At the HSE level, the lead lanthanum tin oxide PbLa2SnO6 in R3 shows an elastic Debye temperature of 299.6 K.
At the HSE level, the molybdenum indium oxide MoInO4 in Cmmm shows an elastic Debye temperature of 552.9 K.
According to PET-MAD-S 1.6 (machine-learned potential), the magnesium zinc yttrium silicide MgZn3Y2Si4 in Fmmm has an elastic Debye temperature of 365.3 K.
According to HSE, C3 Si2 Ta1 in Imm2 has an elastic Debye temperature of 575.8 K.
At the HISS+SOC level, NaAg4Cl5 in I4/mmm shows an elastic Debye temperature of 182.0 K.
At the optPBE-vdW level, Al1 Ge1 O3 in P-31m shows an elastic Debye temperature of 588.8 K.
According to r²SCAN, gallium mononitride (GaN) in P4_2/mnm has an elastic Debye temperature of 568.4 K. As measured, GaN (wurtzite, P63mc) has a Debye temperature of 600 K.
According to GGA-PBEsol, ZrV3C4 in Pmmm has an elastic Debye temperature of 827.8 K.
At the PET-MAD-S 1.6 (machine-learned potential) level, F2 La1 Te2 Y1 in P2/m shows an elastic Debye temperature of 222.2 K.
At the HSE level, Ba2SrAu in P4/mmm shows an elastic Debye temperature of 122.7 K.
According to GGA-PBEsol, ordered Mg0.5Zn0.5Sc in P4mm has an elastic Debye temperature of 384.5 K.
At the GGA-PBEsol level, As1 Bi2 Sb1 Ti4 in P2/m shows an elastic Debye temperature of 282.2 K.
At the vdW-DF2 level, Mg2PbGeP2As2 in C2 shows an elastic Debye temperature of 260.2 K.
According to optB88-vdW, the Sc-Rh-Ir compound ScRhIr2 in P4/mmm has an elastic Debye temperature of 368.6 K.
According to GGA-PBEsol, the Zr-Ag-In compound ZrAg2In in P4mm has an elastic Debye temperature of 222.7 K.
According to MACE-MPA-0 (machine-learned potential), the V-Cu compound VCu2 in Cmcm has an elastic Debye temperature of 362.0 K.
At the r²SCAN level, InAlBSb3 in Cm shows an elastic Debye temperature of 287.7 K.
According to GGA-PBEsol, Cu1 La2 Li1 O2 Te2 in P-4m2 has an elastic Debye temperature of 293.1 K.
According to MACE-MPA-0 (machine-learned potential), the aluminum bismuth selenide AlBiSe2 in C2/c has an elastic Debye temperature of 175.0 K.
At the GGA-PBEsol level, Na6OPo2 in P-3m1 shows an elastic Debye temperature of 207.0 K.
According to GGA-PBEsol, Li2YSbTe4 in P2/m has an elastic Debye temperature of 214.4 K.
According to PBE0, Ag3 Br3 I1 Na1 in P4/mmm has an elastic Debye temperature of 153.2 K.
According to GGA-PBEsol, the Ti-Nb-Al compound Ti2NbAl9 in Fmmm has an elastic Debye temperature of 669.5 K.
According to BEEF-vdW, K1 S2 Sb1 in P-3m1 has an elastic Debye temperature of 279.4 K.